First-principles data

When AgMgGaSe3 (Cm) is calculated with HSE06, the computed least direct gap is 1.36 eV.
When double perovskite NbLuBa2O6 is calculated with TASK, the computed excess of the least direct gap over the band gap in TASK is 0.00 eV.
We ran r2SCAN+rVV10 on Mg3Al2Se6 (R3) and found that its bulk modulus is 37 GPa.
When NiBiO4 (I4_1md) is calculated with HSE06, the magnetic moment is 0.2 μB per atom.